DFT results

According to WC, a neutral aluminum-on-copper antisite (site 1 of 2) in intermetallic MgCu$_6$Al (space group P$\bar{6}$m2, #187) (vs. pure elements, 24 atoms/cell) (remark: doubtful: it includes the strain energy of another functional's geometry) has an E$_{form}$ of -0.08 eV. At the PBEsol level, the O_i⁰ defect in W2CrTeO12 (space group P1, #1) (32-atom cell, from the pure elements) (remark: doubtful: the cell isn't fully relaxed) shows an E$_{form}$ of 2.00 eV. According to LDA, a neutral lead-on-selenium antisite in Li$_2$PbGeSe$_4$ (space group I$\bar{4}$2m, #121) (vs. pure elements, 32 atoms/cell) (remark: doubtful: it includes the strain energy of another functional's geometry) has an E$_{form}$ of 2.15 eV. According to PET-OMat-S (machine-learned potential), a neutral nickel-on-copper antisite in intermetallic Ni$_4$CuAl$_3$ (space group P4/mmm, #123) (vs. pure elements, 32 atoms/cell) has an E$_{form}$ of 0.10 eV. According to PBEsol, a neutral gallium-on-iron antisite (site 2 of 2) in intermetallic MnFe$_6$Ga (space group P$\bar{6}$m2, #187) (vs. pure elements, 24 atoms/cell) (remark: doubtful) has an E$_{form}$ of 0.05 eV. At the r2SCAN level, a neutral B-on-Be antisite (11-fold site) in Be4B (space group P4/nmm) (40-atom cell, B-rich) shows an E$_{form}$ of 1.19 eV. According to HSE06, a neutral In-on-Ga antisite (site 2 of 3) in In3Ga3As4Sb2 (space group Pm) (24-atom cell, from the pure elements) (remark: doubtful: it includes the strain energy of another functional's geometry) has an E$_{form}$ of 0.11 eV. At the r2SCAN+D3(BJ)-ATM level, a neutral sulfur-on-selenium antisite (site 3 of 3) in Hf$_3$ZrS$_5$Se$_3$ (space group P3m1, #156) (vs. pure elements, 36 atoms/cell) (remark: doubtful: it includes the strain energy of another functional's geometry) shows an E$_{form}$ of -0.50 eV. At the r2SCAN level, a neutral chlorine vacancy defect in Cs$_4$Cl$_3$Br (space group Pm$\bar{3}$m, #221) (vs. pure elements, 32 atoms/cell) shows an E$_{form}$ of 4.68 eV. According to MS-PBEl, a neutral Y vacancy (14-fold site) in MgY4Rh5 (space group P4/mmm) (40-atom cell, from the pure elements) (remark: doubtful: it includes the strain energy of another functional's geometry) has an E$_{form}$ of 4.18 eV. At the LDA level, the V_S⁰ defect in Zn3SSeTe (space group Imm2, #44) (30-atom cell, from the pure elements) (remark: doubtful: it includes the strain energy of another functional's geometry) shows an E$_{form}$ of 4.13 eV. According to r2SCAN, a neutral nickel vacancy defect in intermetallic NiCu (space group P6$_3$/mmc, #194) (36-site supercell, μ_Cu at the Cu-rich limit) has an E$_{form}$ of 1.37 eV.